Formula	System	Theory	Remark	Result
GaN (wurtzite), Zn content 12.5% and Ti content 12.5% of cation sites	no applied stress, one SQS realization with cell contents Ga₃₆Zn₆Ti₆N₄₈	PBEsol	not checked against measurements	a-axis lattice parameter 3.207 Å; cell length c 5.181 Å
monoclinic Ga₂O₃	lithium incorporated on the gallium sublattice (Li_Ga), fourfold-coordinated (tetrahedral) Ga site, net charge -2	PBEsol	-	minimum principal value of the onsite force-constant tensor Φ_ii of the lithium atom 5.0 eV/Å²; middle eigenvalue of the on-site force-constant matrix of Li 5.7 eV/Å²; on-site spring constant k_max of lithium in the direction of greatest stiffness 7.5 eV/Å²